GaAs$_{0.3125}$Sb$_{0.6875}$/AlAs$_{0.4375}$Sb$_{0.5625}$ interface, (110) orientation, at the in-plane lattice constant of AlAs$_{0.4375}$Sb$_{0.5625}$; HSE06 + SOC; electron barrier from the first layer into the second 0.318 eV; hole barrier from the first layer into the second 0.585 eV; calculated first layer's gap 0.621 eV; calculated second layer's gap 1.52 eV
ZnSe(110) [F$\bar{4}$3m]/Li$_{2}$S(110) [Fm$\bar{3}$m] interface, coincidence cell 2; r2SCAN+rVV10; work of separation 0.372 J/m²; shortest distance across 2.38 Å; interface dipole 0.963 eV
tetragonal ScTe$_{4}$ (P4/mcc); r2SCAN+rVV10; volume 31.2 Å³ per atom
Fm-3m LaN(100) on P4mm BaTiO3(100); r2SCAN+rVV10 with HSE06 band edges; valence offset (film less substrate) 1.48 eV; conduction offset (film less substrate) -1.16 eV
MgBr2 on MoS2; r2SCAN+rVV10 with HSE06 band edges (remark: this method failed a lab check: barrier for holes); hole barrier from the lower sheet into the upper 1.80 eV
BiGaO$_{3}$(001) [Pcca]/Bi$_{4}$Ge$_{3}$O$_{12}$(100) [I$\bar{4}$3d] interface; r2SCAN+rVV10; work of separation 1.13 J/m²; shortest distance across 1.79 Å; interface dipole -0.476 eV
monoclinic Ba$_{2}$HgIn$_{3}$ (Cm); r2SCAN; net moment 0.00 μB per atom
MoSe$_{2}$(0001) [P6$_{3}$/mmc] on top of AlP(110) [F$\bar{4}$3m]; r2SCAN+rVV10 with HSE06 band edges; valence offset (film less substrate) 1.03 eV; conduction offset (film less substrate) 0.167 eV
LaCrO3(100)/BaSiN2(010); r2SCAN+rVV10 with HSE06 band edges; valence offset (film less substrate) -2.36 eV; conduction offset (film less substrate) -2.09 eV
AlInN$_{2}$(010) [Pmc2$_{1}$] [wurtzite (10-10)] on top of Ga$_{2}$O$_{3}$(100) [C2/m]; r2SCAN+rVV10 with HSE06 band edges; valence offset (film less substrate) 1.78 eV; conduction offset (film less substrate) 0.131 eV
Te$_{2}$O$_{5}$(001) [P2$_{1}$]/CaMg$_{2}$Sb$_{2}$(0001) [P$\bar{3}$m1] interface; r2SCAN+rVV10; work of separation 0.836 J/m²; shortest distance across 1.94 Å; interface dipole 1.09 eV
HfO$_{2}$(110) [Fm$\bar{3}$m] on top of AlF$_{3}$(11$\bar{2}$0) [R$\bar{3}$c]; r2SCAN+rVV10 with HSE06 band edges; valence offset (film less substrate) 2.86 eV; conduction offset (film less substrate) -2.46 eV